First-principles data

## NbPS(001) slab (space group Immm), 12.0 Å thick layer
PBE results
surface energy σ: 1.2 J m-2